Computed values

Crystal & System & Functional & Remark & Result \\
\hline
diamond cubic elemental silicon & complex formed by a substitutional Ge dopant and a Si self-interstitial, charge 0, Cs symmetry, atom: the defect's Si, with 4 Si and 1 Ge as neighbours & r²SCAN & - & Einstein wavenumber ν̃_E in the stiffest direction with the remaining atoms held fixed 373 cm⁻¹; middle principal Einstein frequency of the atom with the rest of the lattice held fixed 274 cm⁻¹; Einstein-oscillator wavenumber ν̃_E for one atom vibrating along its axis of smallest force constant in an otherwise rigid lattice 213 cm⁻¹; largest wavenumber from the one-atom partial Hessian (rest of the 64-site supercell frozen, one k-point) 380 cm⁻¹ \\
α-Al3Y & - & PBEsol + Boltzmann transport & the same calculation in r2SCAN missed its lab check & ρ_ph along the a axis at 373 K 31.6 uOhm cm; c-axis phonon-limited resistivity at 373 K 15.2 uOhm cm; average electrical resistivity over crystal directions at 373 K, phonon scattering only 23.2 uOhm cm \\
gas-phase dissociative electron attachment e⁻ + nHexNH2 → CH3CH2CH2CH2CH2CH2 + NH2⁻ & parent molecule: hexylamine & PBE0-D3(BJ)//ωB97X-D3(BJ) & not checked against measurements & E_th (thermochemical, 0 K) 2.97 eV \\
amorphous phase of In-Ga-Zn-O with 10:1:1 cation stoichiometry & In atom (bonded to 4 O and 1 H; to 5 O without the defect; 1.99 Å from the defect) at an O vacancy holding one H (charge +1; as H on metal; the missing O was bonded to 3 In and 1 Zn; nearest metals In at 2.1 Å, In at 2.2 Å, Zn at 2.4 Å, In at 2.8 Å and In at 3.4 Å) & r²SCAN & such values missed their lab check, which had only other elements; a learned potential made the glass & nuclear quadrupole interaction constant C_Q(¹¹⁵In) 158 MHz; electric-field-gradient (EFG) asymmetry η 0.33 \\
perovskite SrTiO3 with 4 Ca for Sr in 8 formula units & one quasi-random cell, (001) film at +2% biaxial strain, space group Pm, pseudocubic axes a ≤ b & r2SCAN+rVV10 & not checked against measurements; the perovskite cell's tilts and polarity may come from its cation order; for one orientation of the dopants & average bond angle at the anions bridging octahedra 160.4 deg \\
gaseous ZrCl3(OMe)⁺ & doublet, cation of: trichloro(methoxo)zirconium & ωB97X-D3(BJ) & - & Zr Hirshfeld charge 0.80 e; Hirshfeld net atomic charge on each chlorine -0.07 e; Hirshfeld charge on the methoxy ligand 0.41 e; Hirshfeld spin population ρ_spin(Zr) 0.01; Hirshfeld spin population per Cl atom 0.02; Hirshfeld ρ_spin(OCH₃) 0.96 \\
initially bare TiN(100), then modified (N replaced by 3 Cl: 1.4 per nm²) & recoil ejection of Cl from the surface, kick along the outward normal to the Cl atom, which has 1 Cl-Ti bond to the surface and is outermost, 0.71 nm² cell at 0 K & r2SCAN molecular dynamics & not checked against measurements & residual outward E_k of escaped Cl (est., E_recoil = 6.292 eV) 2.03 eV \\
amorphous InGaZnO4 of low density (5.53 g/cm³) & Zn atom (bonded to 4 O at 1.93 to 2.08 Å), defect-free, quenched sample 6 & r²SCAN & such values missed their lab check; a learned potential made the glass; the sign means little, as η is near 1 & C_Q (e²qQ/h) of ⁶⁷Zn 21.1 MHz; electric-field-gradient (EFG) asymmetry η 0.97 \\
gaseous COI2 & name: diiodooxocarbon & ωB97M-V//ωB97X-D3(BJ) & - & vertical ionization potential 9.76 eV; adiabatic ionization energy 9.60 eV \\
a-Hf2Si2O5N2 & reaction Hf-O + H2O → Hf-OH + H-O of one molecule with one Hf-O bond, lowest found in a search over such bonds & rev-vdW-DF2 on r2SCAN+rVV10 geometries & the same calculation in r2SCAN+rVV10 missed its lab check on reaction energies; a learned potential made the glass; the search is unsure in glasses with a metal; the attacked bond doesn't fully break & Δ_rE relative to the infinitely separated molecule and glass, negative if exoergic -2.25 eV \\
the gas-phase dissociation SnHEt3⁺ → SnEt3⁺ + H & - & ωB97M-V//ωB97X-D3(BJ) & not checked against measurements & ΔE_diss(0 K) 1.13 eV \\
the reaction MoO2Cl2* + Zn* → MoO2Cl* + ZnCl* on Mo(110) & - & optB88-vdW//rev-vdW-DF2 & this method puts whole depositions too far uphill & energy of reaction with all species adsorbed separately 0.19 eV \\
α-aluminium oxide & substitutional Cr impurity at the Al site, net spin 1 μB at charge +2 and 2 μB at charge +1 & DD-r2SCAN & such values missed their lab check & lattice relaxation energy in charge state +2, starting from the relaxed structure of charge state +1 1.13 eV; Huang–Rhys S of the final charge state +2 after a vertical transition at the geometry of charge state +1 15; energy of the effective phonon mode at charge +2, 1D configuration coordinate for the +2/+1 transition 65 meV; lattice relaxation energy in charge state +1, starting from the relaxed structure of charge state +2 1.36 eV; Huang–Rhys S of the final charge state +1 after a vertical transition at the geometry of charge state +2 19; energy of the effective phonon mode at charge +1, 1D configuration coordinate for the +2/+1 transition 62 meV \\
the reaction SiH2N(C(CH3)(NCH3))(CH3)* → SiHN(C(CH3)(NCH3))(CH3)* + H* on Ru/Si-terminated CsCl-type RuSi(110) & - & r2SCAN+rVV10//rev-vdW-DF2 & not checked against measurements & energy of reaction with all species adsorbed separately 0.21 eV \\
vacuum-separated Hf0.5Zr0.5O2 (011) slab containing 8 cation planes and constructed from the non-centrosymmetric orthorhombic structure (space group Pca2_1) & polar axis c, Hf and Zr in alternate planes, with 3 × (O replaced by 2 F) on each face per 37 Å² cell & r2SCAN+rVV10 & not checked against measurements & average bond length of 3-fold coordinated O at the positive polar surface 2.07 Å; avg. Bader charge of O (CN = 3, +P surface) -1.30 e \\
bare (0001) face of ruthenium & reaction Ru(C6H6)(chd) → C12H13Ru* + H* (by C-H scission; Ru(C6H6)(chd) = (benzene)(1,3-cyclohexadiene)ruthenium) at a full inhibitor layer of acetylacetone (enol) (bound by Hacac → C5H7O2* + ½ H2; 2.5 per nm²), 1.57 nm² cell & r2SCAN+rVV10 & an unconfirmed saddle; the inhibitors move aside, over an unknown barrier & length of the reacting C–H bond in the transition-state structure 1.53 Å; length of the reacting H–Ru bond in the transition-state structure 2.24 Å; length of the reacting C–Ru bond in the transition-state structure 2.14 Å \\